{"compound": "Ta(HCl)(NH)Cl4(ads) on nitrogen-terminated ε-TaN(10-11)", "method": "rev-vdW-DF2", "d_Ta–N of the adsorbed species [Å]": 2.09, "d_N–H of the adsorbed species [Å]": 1.03}